{"formula": "NbMoSSe3", "sg": "P3m1", "case": "+2% uniaxial strain along [1-100]", "xc": "PBE+D3(BJ)", "N(E) within ~0.2 eV of EF [states/eV per atom]": 0.467, "strain energy [meV atom⁻¹]": 3.485, "uniaxial tensile stress (negative in compression) [GPa]": 3.004}
{"formula": "FeNi2TeO6", "sg": "R3", "case": "-2% biaxial strain parallel to (0001)", "xc": "DFT (PBE)", "remark": "not the ground state; doubtful: the run may have ended in a false, metastable or unconverged electronic or spin state", "N(E) within ~0.2 eV of EF [states/eV per atom]": 0.593, "electron spin polarization in an energy window around EF [%]": -0.71, "highest spin moment of any atom [μ_B]": 1.490, "strain energy [meV atom⁻¹]": 72.69, "average in-plane stress (tensile positive) [GPa]": -0.335}
{"formula": "RuFeAl2", "sg": "P4/mmm", "case": "at 2 GPa", "xc": "DFT (PBE)", "N(E) within ~0.2 eV of EF [states/eV per atom]": 0.918, "average vF [10⁵ m/s]": 3.517, "electron spin polarization in an energy window around EF [%]": -48.41}
{"formula": "Fe6GaSb", "sg": "P-6m2", "case": "spin-paired calculation", "xc": "DFT (PBE)", "N(E) within ~0.2 eV of EF [states/eV per atom]": 2.612}
{"formula": "W6PtAl", "sg": "Pm-3", "case": "+0.5% biaxial strain in the (001) plane", "xc": "revPBE", "N(E) within ~0.2 eV of EF [states/eV per atom]": 0.440}
{"formula": "GaGe2SbTe5", "sg": "P3m1", "case": "+1.5% biaxial strain in the (0001) plane, other dimensions held", "xc": "rVV10", "N(E) within ~0.2 eV of EF [states/eV per atom]": 0.335, "strain energy [meV atom⁻¹]": 3.763, "average in-plane stress (tensile positive) [GPa]": 1.312}
{"formula": "C15 CaAl2", "sg": "Fd-3m", "xc": "rSCAN", "N(E) within ~0.2 eV of EF [states/eV per atom]": 0.434}
{"formula": "Ti", "sg": "Im-3m", "xc": "AM05", "N(E) within ~0.2 eV of EF [states/eV per atom]": 2.297, "average vF [10⁵ m/s]": 2.979}
{"formula": "AgCuAu", "sg": "I4mm", "xc": "PW91", "N(E) within ~0.2 eV of EF [states/eV per atom]": 0.295}
{"formula": "K3Ag3P2", "sg": "Pmmm", "xc": "DFT (PBEsol)", "N(E) within ~0.2 eV of EF [states/eV per atom]": 0.498}
{"formula": "WMo2", "sg": "P-3m1", "xc": "DFT (r2SCAN)", "N(E) within ~0.2 eV of EF [states/eV per atom]": 0.495, "average vF [10⁵ m/s]": 8.141}
{"formula": "Fe7W", "sg": "Im-3m", "case": "+1.5% shear strain between [110] and [001]", "xc": "DFT (LDA)", "N(E) within ~0.2 eV of EF [states/eV per atom]": 0.651, "electron spin polarization in an energy window around EF [%]": 3.62, "highest spin moment of any atom [μ_B]": 2.306, "strain energy [meV atom⁻¹]": 1.205, "shear stress [GPa]": 2.322}
{"formula": "CuInOS", "sg": "R3m", "xc": "DFT (r2SCAN)", "N(E) within ~0.2 eV of EF [states/eV per atom]": 0.205, "average vF [10⁵ m/s]": 3.195}
{"formula": "InBSb2", "sg": "P3m1", "xc": "DFT (LDA)", "N(E) within ~0.2 eV of EF [states/eV per atom]": 0.229, "average vF [10⁵ m/s]": 4.781}
{"formula": "MgW2", "sg": "Fd-3m", "xc": "DFT (PBE)", "N(E) within ~0.2 eV of EF [states/eV per atom]": 1.037, "Voigt–Reuss–Hill shear modulus [GPa]": 63.82, "Young's modulus (Voigt–Reuss–Hill average) [GPa]": 169.7, "second-order elastic constant C11 [GPa]": 227.0, "second-order elastic constant C12 [GPa]": 134.8, "second-order elastic constant C44 [GPa]": 79.37}
{"formula": "Co2NiSi6", "sg": "P-3m1", "case": "-0.5% biaxial strain parallel to (0001)", "xc": "r²SCAN+rVV10", "N(E) within ~0.2 eV of EF [states/eV per atom]": 0.204}
{"formula": "TiWZn6", "sg": "P4/mmm", "xc": "vdW-DF2", "N(E) within ~0.2 eV of EF [states/eV per atom]": 0.411}
{"formula": "Ag3Cu2NiSn2", "sg": "Amm2", "case": "-1.5% biaxial strain parallel to (010)", "xc": "DFT (r2SCAN)", "N(E) within ~0.2 eV of EF [states/eV per atom]": 0.387}
{"formula": "Ti2CrCN2", "sg": "P-3m1", "xc": "DFT (PBEsol)", "N(E) within ~0.2 eV of EF [states/eV per atom]": 0.305, "electron spin polarization in an energy window around EF [%]": -18.88, "highest spin moment of any atom [μ_B]": 2.240}
{"formula": "ordered Ta0.5Nb0.5C", "sg": "P3m1", "case": "at the lattice parameters of TaNbN2", "xc": "DFT (PBE)", "N(E) within ~0.2 eV of EF [states/eV per atom]": 0.669, "average vF [10⁵ m/s]": 3.861}
{"formula": "B2 MnPd", "experiment": "MnPd (CuAuI type, P4/mmm): ordered moment 4.4 μB (for Mn, 298 K, neutron diffraction)", "xc": "DFT (LDA)", "remark": "not the ground state", "N(E) within ~0.2 eV of EF [states/eV per atom]": 0.661, "electron spin polarization in an energy window around EF [%]": -59.49, "highest spin moment of any atom [μ_B]": 3.692}
{"formula": "MnTe", "sg": "P63/mmc", "case": "+3% (11-20) biaxial strain, out-of-plane dimension fixed", "xc": "DFT (PBEsol)", "remark": "doubtful", "N(E) within ~0.2 eV of EF [states/eV per atom]": 0.263}
{"formula": "HfWSbP", "sg": "Imm2", "case": "+2.4% biaxial strain in the (001) plane, other dimensions held", "xc": "DFT (PBE)", "remark": "doubtful", "N(E) within ~0.2 eV of EF [states/eV per atom]": 0.174, "average vF [10⁵ m/s]": 3.677}
{"formula": "Ga2BSb3", "sg": "P3m1", "case": "P = 1.5 GPa", "xc": "DFT (r2SCAN)", "N(E) within ~0.2 eV of EF [states/eV per atom]": 0.027}